Computed values

Crystal  Space group  System  Functional  Remark  Result
Ba2TiOF6  No. 9  H_i  r2SCAN with HSE06 band edges  further charges may be stable  unpaired electrons (charge +1) 0.00; unpaired electrons (charge 0) 1
tin(II) hydrogen phosphate (SnHPO4)  No. 14  S_O, on the 4e position, fractional coordinates 0.49, 0.08, 0.77  r2SCAN+rVV10 with HSE06 band edges  -  unpaired electrons (charge +2) 0.00; unpaired electrons (charge +1) 1; unpaired electrons (charge 0) 0.00
garnet-type Ca3Zn3Te2O12  -  Li_Zn  r2SCAN with HSE06 band edges  further charges may be stable  unpaired electrons (charge 0) 1; unpaired electrons (charge -1) 0.00
TiSi2O6  No. 15  O_i  r2SCAN with HSE06 band edges  further charges may be stable  unpaired electrons (charge +2) 2; unpaired electrons (charge 0) 0.00; unpaired electrons (charge -2) 0.00
Mg2SeS  No. 156  Mg_i  r2SCAN with HSE06 band edges  further charges may be stable  unpaired electrons (charge +2) 0.00; unpaired electrons (charge +1) 1
Nb2P4O15  P21  interstitial O  r2SCAN with HSE06 band edges  further charges may be stable  unpaired electrons (charge +3) 1; unpaired electrons (charge +1) 1; unpaired electrons (charge 0) 0.00; unpaired electrons (charge -2) 0.00
MgCdSe2  No. 156  Se_i  r2SCAN+rVV10 with HSE06 band edges  -  unpaired electrons (charge +2) 0.00; unpaired electrons (charge +1) 1; unpaired electrons (charge 0) 0.00; unpaired electrons (charge -2) 0.00
C12H18Al2Cl6S2  No. 15  V_H, Wyckoff site 8f, x = 0.05, y = 0.51, z = 0.22  r2SCAN+rVV10 with HSE06 band edges  -  unpaired electrons (charge +1) 0.00; unpaired electrons (charge 0) 1; unpaired electrons (charge -1) 0.00
hexagonal tungsten bronze-type aluminium fluoride  -  Cu_i  r2SCAN with HSE06 band edges  -  unpaired electrons (charge +2) 1; unpaired electrons (charge +1) 0.00; unpaired electrons (charge 0) 1; unpaired electrons (charge -1) 0.00
stannite-type CuZn2GaS4  -  Al_Zn  r2SCAN with HSE06 band edges  -  unpaired electrons (charge +1) 0.00; unpaired electrons (charge 0) 1; unpaired electrons (charge -1) 0.00
MgSn2O5  No. 63  V_Sn  r2SCAN with HSE06 band edges  further charges may be stable  unpaired electrons (charge +1) 1; unpaired electrons (charge 0) 0.00; unpaired electrons (charge -1) 1; unpaired electrons (charge -2) 0.00; unpaired electrons (charge -3) 1
calcium zinc oxysulfide (CaZnOS)  No. 186  S_O  r2SCAN with HSE06 band edges  -  unpaired electrons (charge +1) 1; unpaired electrons (charge 0) 0.00